First-principles data

Ag3TaBa2P4 [P42/nnm, tetragonal]
functional: r²SCAN
average volume per atom: 23.3 Å³/atom

Cs7SbTe [F-43m, cubic]
functional: HSE06
calculated minimum direct band gap: 0.28 eV

orthorhombic BaCl2 [Pnma]
functional: r²SCAN
bulk modulus B: 33 GPa
experiment: bulk modulus = 47.2 GPa

AgInF4 [I-4m2]
functional: r2SCAN+rVV10
magnetization M: 0.00 μB per atom

Pt3Y4Sb4 [P-43m, cubic]
functional: PBE
crystallographic density D_x: 8.52 g/cc
energy relative to competing phases: 34 meV/atom
E_coh: 5.19 eV per atom
total density of states (TDOS) at E_F: 0.124 per eV per atom

double perovskite OsSr2LiO6
functional: r²SCAN
highest magnetic moment on any atom: 0.44 Bohr magnetons
magnetisation μ_0M: 0.10 T
absolute spin polarisation at the Fermi level: 99 %
energetic preference for ferromagnetism over the lowest-lying alternative ordering: 14 meV per magnetic atom

Be4YKN4 [I4/mcm, tetragonal]
functional: r2SCAN+rVV10
average volume per atom: 11.6 Å³/atom

Ti7Mn5O16 [P-1, triclinic]
functional: r2SCAN+U
average volume per atom: 11.6 Å³/atom

Ni6H [R-3, rhombohedral]
functional: r²SCAN
crystallographic density D_x: 8.98 g/cc
energy relative to competing phases: 62 meV/atom
E_coh: 4.26 eV per atom
total density of states (TDOS) at E_F: 1.16 per eV per atom

GaCo5Fe4 [P63/mmc, hexagonal]
functional: r²SCAN
calculated E_g: 0.00 eV

Au2BiI [P3m1]
functional: r²SCAN
magnetization M: 0.00 μB per atom

MoBr2F2 [Cmce, orthorhombic]
functional: r2SCAN+rVV10
maximum spin polarization of the current over all directions: 0.0 %
maximum altermagnetic spin splitting: 0.00 eV
avg. altermagnetic splitting ΔE_avg: 0.000 eV
energy of the lowest non-altermagnetic order relative to the lowest altermagnetic order: 0.0 meV per magnetic atom